Simulation summary

AlNi in Pm-3m, Ti_Al–C_Ni pair with C off-center, CsCl prototype, 108 atoms in the defect-free supercell by PBEsol on rescaled r2SCAN geometries (remark: not checked against measurements; the lone C has another site of nearly the same energy; may include binding to the vacancy beside C) => binding energy (of the most stable configuration found, positive if they attract) 0.852 eV
aqueous cleavage of the Si-C bond of SiF-CH2 at a corner of the cage Si4(CH2)6, whose other corners bear H (a cluster model of SiC) by acid hydrolysis with H3O⁺, 3 additional explicit water molecules, 1 M etchant, direct pathway without an adduct, not the lowest path found by PBE0-D3(BJ)/SMD//B3LYP-D4 (remark: this method missed its lab check; rough, as a constrained structure stands in for a saddle; probably too high, as the hydronium must stay beside the bond) => Gibbs energy barrier at 25 °C (largest rise from the reactants or any minimum reached first) 195.3 kJ/mol
PbPt in P6_3/mmc, r²SCAN geometry by r²SCAN => mean Fermi velocity 9.68 ×10⁵ m/s
gaseous TiCpBr, name: bromo(cyclopentadienyl)titanium by ωB97M-V//ωB97X-D3(BJ) (remark: not checked against measurements) => vertical ionization energy 6.94 eV, adiabatic ionization energy 6.86 eV, vertical electron affinity 0.45 eV
the gas-phase ligand exchange HfF4 + SiH3N(CH3)2 → Hf(N(CH3)2)F3 + SiH3F by ωB97X-D3(BJ) => Hf-F distance (reacting bond in the first reactant) 1.90 Å, Hf-F Mayer bond order (reacting bond in the first reactant) 0.98, Hirshfeld charge on the Hf in the first reactant 1.07 e, Si-N distance (reacting bond in the second reactant) 1.72 Å, Si-N Mayer bond order (reacting bond in the second reactant) 1.11, Hirshfeld charge on the Si in the second reactant 0.34 e
TiC in Fm-3m, random vacancies on the Ti sublattice, Ti-site fraction 6%, overall site fraction 2.9/100, no phonons, direction-averaged by LDA + Kubo-Greenwood on PBEsol geometries (remark: not checked against measurements) => residual resistivity 95.1 μΩ cm, residual resistivity per defect concentration 33 μΩ cm per % of sites
amorphous indium gallium zinc oxide with an atomic ratio of In:Ga:Zn = 5:1:3, Zn atom (neighbours O at 1.92, 1.97, 1.98 and 2.17 Å; nearest metal In at 2.91 Å), pristine, quenched model 4 by LAK ΔSCF on r2SCAN geometries (remark: not checked against measurements; a learned potential made the glass) => core-level Zn 2p binding-energy shift (relative to its element's mean in the defect-free film) 0.58 eV
CO adsorbed on bare Ge(100), with buckled dimers (p(2×2)), coverage 0.78 per nm², intact by ωB97M-V//r2SCAN+rVV10 (remark: the same calculation in r2SCAN+rVV10 missed its lab check) => adsorption energy (negative if bound) -0.47 eV
rock salt ZnO with Ca on 8.33% of the cation sites, stress-free, one quasi-random Zn44Ca4O48 cell by r2SCAN+rVV10 (remark: the same calculation in HSE06 missed its lab check) => theoretical band gap (counting any defect levels) 1.8 eV
bare Ru(0001) surface, Cl atom (bonded to 3 Ru of the surface) of reacted SiMe3Cl (split into C3H9Si (on Ru) and Cl (on Ru)), adsorbed at an areal density of 0.99/nm² by PBEsol ΔSCF on r2SCAN+rVV10 geometries (remark: its lab check passed, but had no case like this; other products may be lower) => core-level Cl 2p3/2 binding energy (from the Fermi level, calibrated to one measured line) 199.04 eV
low-cristobalite SiO2(101) carrying 4.9 single (Q³) SiOH groups per 100 Å², reaction O-H* + GeMe4 → O-GeMe3* + CH4 (first ligand exchange), 1.63 nm² surface cell by r2SCAN+rVV10 (remark: not checked against measurements) => adsorption energy before reaction (negative if bound) -0.45 eV, reaction energy (from the separated reactants to the separated products) -1.16 eV, reaction energy (from the separated reactants to the adsorbed products, before desorption) -1.33 eV, desorption energy of the gaseous product 0.17 eV
a-GaZnO (Ga:Zn = 5:1), Ga atom (neighbours O at 1.82, 1.84 and 1.91 Å; H at 1.62 Å; nearest metal Zn at 3.03 Å; 1.62 Å from the defect) at an O vacancy holding one H (charge 0; as H on metal; the missing O was bonded to 3 Ga; nearest metals Ga at 1.7 Å, Ga at 2.2 Å, Ga at 2.3 Å, Zn at 3.2 Å and Ga at 3.5 Å) by r²SCAN (remark: a learned potential made the glass; this form is never the stable one in HSE06) => net s spin on the atom (in its PAW sphere) 0.041 electrons, net p spin on the atom (in its PAW sphere) 0.044 electrons, net d spin on the atom (in its PAW sphere) 0.005 electrons
amorphous InGaZnO4, Zn atom (neighbours O at 1.93, 1.95, 1.97 and 2.11 Å; nearest metal Ga at 2.87 Å; 2.52 Å from the defect) at interstitial H (charge +1; as a hydroxyl; nearest metals Zn at 2.5 Å, Zn at 2.5 Å, In at 2.6 Å, In at 2.8 Å and In at 3.1 Å) by HSE06 ΔSCF on r2SCAN geometries (remark: not checked against measurements; a learned potential made the glass; includes a lasting rearrangement of the glass; without the cell's charged background, about 0.2 eV higher per unit of positive charge) => core-level Zn 2p binding-energy shift (relative to its element's mean in the defect-free film) 0.04 eV
perovskite CaTiO3, (001) film clamped to the lattice of SrRuO3, space group Pmn21, pseudocubic axes a ≤ b by LDA (remark: not checked against measurements; the cell is polar, so this may be a frozen ferroelectric's response) => ionic polarization from formal charges 19.6 μC/cm²
Os substitutional at the W site of freestanding single-layer 2H-WS2 by rev-vdW-DF2 (remark: such values missed their lab check) => transition level above valence band (+2/+1) -0.13 eV, transition level below conduction band (+2/+1) 1.99 eV, transition level relative to the vacuum level (+2/+1) -6.06 eV, transition level above valence band (+1/0) 0.66 eV, transition level below conduction band (+1/0) 1.20 eV, transition level relative to the vacuum level (+1/0) -5.27 eV
missing N atom near the interface of a Si3N4 film on Si(001), 0.1 Å into the Si from interface 1, total charge +1, reaction: among the atoms of the N vacancy + H2, a step that breaks H-H and forms Si-H and Si-H by r²SCAN (remark: one path at one site in one model; not checked against measurements) => reaction energy (final less initial state) -1.86 eV
aqueous [Co(C4H4O4)(H2O)5] complex, octahedral, quartet, ligand bound by 1 carboxyl O; ligand, in any protonation state: succinate by ωB97M-V/SMD//B3LYP-D4 with no outer waters => HOMO energy -9.806 eV, LUMO energy (may be a diffuse state) 0.603 eV, continuum solvation energy -216.5 kJ/mol, dipole moment 14.86 D
HfO2-on-silicon system with (001) substrate orientation, Si dangling bond (backed by two Si and one O) (charge 0; spin moment 1 μB; 0.6 Å into the Si from the interface; nearest its centre are Si at 0.0 Å, O at 1.6 Å and Si at 2.3 Å) in a stack by PBEsol on HSE06 geometries (remark: atoms' shifts narrowly missed their lab check; one small model of the interface) => initial-state Si 2p binding-energy shift caused by the defect (mean over 2 atoms 3.8 Å from the defect's centre) 0.01 eV, initial-state Si 2p binding-energy shift caused by the defect (mean over 2 atoms 3.9 Å from the defect's centre) 0.01 eV, initial-state O 1s binding-energy shift caused by the defect (mean over 2 atoms 4.0 Å from the defect's centre) 0.00 eV, initial-state O 1s binding-energy shift caused by the defect (one atom 4.1 Å from the defect's centre) 0.02 eV, initial-state Si 2p binding-energy shift caused by the defect (one atom 4.2 Å from the defect's centre) 0.00 eV, initial-state Si 2p binding-energy shift caused by the defect (one atom 4.3 Å from the defect's centre) 0.00 eV
pristine Cu(111), reaction HfCp(NMe2)3 → C11H22HfN3* + H* (by C-H scission; HfCp(NMe2)3 = (cyclopentadienyl)tris(dimethylamido)hafnium) at a full inhibitor layer of pyridine (bound by pyridine → C5H4N* + ½ H2; 4.7 per nm²), less one molecule per cell,, 1.48 nm² slab cell, gas phase at 10 Pa by transition-state theory on r2SCAN+rVV10 (remark: not checked against measurements; a product has no bond to the surface, and might desorb; with estimated vibrations) => log10 of the reverse rate constant in s⁻¹ (250 °C) 9.2
Te-substituted rutile TiO2 (2 Te_Ti per 8-f.u. cell), one special quasirandom structure, stress-free, Cm, axes referred to ideal rutile with a ≤ b, single-domain state at 0 K, strain held fixed by PBEsol (remark: the same calculation in r2SCAN+rVV10 missed its lab check; seems to include a switch that may be irreversible; the cell is polar, so this may be a frozen ferroelectric's response; undoped rutile TiO2 comes out much too soft) => permittivity between fields of ±1 MV/cm (along b) 254, polarization induced by 1 MV/cm (along b, in the stiffer sense) 17.32 μC/cm², energy density stored at 1 MV/cm (along b, in the stiffer sense) 7.95 J/cm³, polarization induced by 1 MV/cm (along b, in the softer sense) 27.47 μC/cm², energy density stored at 1 MV/cm (along b, in the softer sense) 8.83 J/cm³
Al2O3/Al0.25Ga0.75N(0001), O vacancy (charge +1; spin moment 1 μB; 3.2 Å into the amorphous Al2O3 from the interface at the N face (000-1) of Al0.25Ga0.75N; nearest its centre are Al at 1.9 Å, Al at 2.4 Å and O at 2.4 Å) in a stack by PBEsol on HSE06 geometries (remark: atoms' shifts narrowly missed their lab check; one small model of the interface; the glass has partly ordered) => initial-state O 1s binding-energy shift caused by the defect (mean over 2 atoms 2.7 Å from the defect's centre, the higher in value of 2 sorts there) 0.80 eV, initial-state Al 2p binding-energy shift caused by the defect (one atom 2.8 Å from the defect's centre) 0.52 eV, initial-state O 1s binding-energy shift caused by the defect (one atom 2.9 Å from the defect's centre, the lower in value of 2 sorts there) 0.54 eV, initial-state O 1s binding-energy shift caused by the defect (one atom 2.9 Å from the defect's centre, the higher in value of 2 sorts there) 0.60 eV, initial-state O 1s binding-energy shift caused by the defect (one atom 3.0 Å from the defect's centre, the lower in value of 2 sorts there) 0.40 eV, initial-state O 1s binding-energy shift caused by the defect (one atom 3.0 Å from the defect's centre, the higher in value of 2 sorts there) 0.60 eV
gaseous TaCl3Br2, name: dibromotrichlorotantalum by r2SCAN-D4//ωB97X-D3(BJ) (remark: not checked against measurements) => vertical ionization energy 10.09 eV, adiabatic ionization energy (the cation is rearranged) 9.36 eV, vertical electron affinity 2.16 eV, adiabatic electron affinity 2.44 eV, anion vertical detachment energy 2.64 eV
amorphous indium gallium zinc oxide with an atomic ratio of In:Ga:Zn = 1:3:6, O atom (neighbours Ga at 1.83 Å (which has 4 O), Zn at 1.94 Å (4 O), In at 2.18 Å (5 O)), pristine, quenched model 3 by LAK ΔSCF on r2SCAN geometries (remark: not checked against measurements; a learned potential made the glass) => core-level O 1s binding-energy shift (relative to its element's mean in the defect-free film) -0.12 eV
monoclinic HfO2(001) between TiN(111) electrodes, model's 4 Hf atoms bonded to five O and one Ti in the monoclinic HfO2(001) in a stack by PBEsol on r2SCAN geometries (remark: atoms' shifts narrowly missed their lab check; one small model of the interface; the shift's zero is unsure by a few tenths of an eV; the frozen core made Hf's shifts 21% too large in test molecules) => mean initial-state Hf 4f binding-energy shift (relative to the mean line 3 to 5.5 Å from the metal in the monoclinic HfO2(001)) -0.53 eV, lowest initial-state Hf 4f binding-energy shift (relative to the mean line 3 to 5.5 Å from the metal in the monoclinic HfO2(001)) -1.06 eV, highest initial-state Hf 4f binding-energy shift (relative to the mean line 3 to 5.5 Å from the metal in the monoclinic HfO2(001)) -0.27 eV
amorphous indium gallium zinc oxide with an atomic ratio of In:Ga:Zn = 1:4:1, O atom (neighbours Ga at 1.84 Å (which has 4 O), Ga at 1.90 Å (5 O), Ga at 1.91 Å (3 O); 2.96 Å from the defect) at an O vacancy (charge 0; the missing O was bonded to 1 In and 2 Ga; nearest metals Ga at 1.3 Å, Ga at 1.7 Å, In at 2.5 Å, Ga at 3.1 Å and Ga at 3.4 Å) by LAK on r2SCAN geometries (remark: such values missed their lab check; a learned potential made the glass; the sign means little, as η is near 1) => quadrupole coupling C_Q of ¹⁷O 5.01 MHz, field-gradient asymmetry η 0.91
HfSiO4 in I4_1/amd, vacancy–B complex (V_O–B_Si), most stable geometry for each charge state by HSE06 (remark: not checked against measurements) => relaxation volume (charge 0) -5.1 Å³
SiO2 film on the Si(001) substrate in model 3, O atom (bonded to 2 Si at 1.63 to 1.66 Å with an angle of 130°; 3.4 Å from the defect's centre; 0.8 Å into the amorphous SiO2 from the interface) at a Si dangling bond (backed by three Si) (charge 0; spin moment 1 μB; 0.9 Å into the Si from the interface) in a stack by PBEsol ΔSCF on HSE06 geometries (remark: atoms' shifts narrowly missed their lab check; one small model of the interface; the mean of any spin-split line) => core-level O 1s binding-energy shift (relative to the mean line inside the amorphous SiO2 without the defect) -1.11 eV
reaction CH3NH2* → CH3* + NH2* on Si/Ti-terminated C54-TiSi2(131) (axes a < b < c) by r2SCAN+rVV10//rev-vdW-DF2 (remark: the same calculation in rev-vdW-DF2 missed its lab check) => activation barrier from the adsorbed reactant 2.01 eV, energy of the transition state relative to the gas-phase reactant 0.26 eV
bare Ru(0001) versus amorphous Si3N4 with surface densities of 4.3 nm⁻² NH2 and 4.3 nm⁻² NH, initial uptake of bis(ethylcyclopentadienyl)ruthenium after the inhibitor butanal (100 Pa; a layer with a one-molecule gap in each cell wherever it stays), gas-phase precursor at a pressure of 10 Pa by transition-state theory on rev-vdW-DF2//r2SCAN+rVV10 (no better than guessing on published processes) (remark: this method missed its lab check on sticking probabilities; first steps on ideal surfaces, not a film's selectivity; one patch of a glass that a learned potential made; the slab has a lower form; this approach missed its lab check on selectivity; uptake on Ru(0001) may be too high; uptake on Si3N4 is rough) => log10 of the uptake rate on Ru(0001) over that on Si3N4 (150 °C) 24.2, log10 of the uptake rate on Ru(0001) over that on Si3N4 (250 °C) 20.1, log10 of the uptake rate on Ru(0001) over that on Si3N4 (350 °C) 17.0
AlRh in Pm-3m, disorder due to antisite defects, long-range order parameter S = 0.75, with 1 fully ordered and 0 fully disordered by PBEsol => density of states at the Fermi level 0.42 states/(eV atom), energy above the perfect crystal 0.243 eV/atom
half-Heusler MgNiSb in F-43m, r2SCAN structure by LAK + Boltzmann transport with a constant relaxation time (remark: the same calculation in r2SCAN missed its lab check on Hall coefficients for a constant mean free path) => ordinary weak-field Hall coefficient at 295 K (negative if electron-like) 1.83 ×10⁻¹⁰ m³/C
gaseous MoCp(NH2)2, name: diamido(cyclopentadienyl)molybdenum by PBE0-D3(BJ)//ωB97X-D3(BJ) (remark: a ground state's spin is unsure) => electronic energy of the doublet relative to the quartet 0.15 eV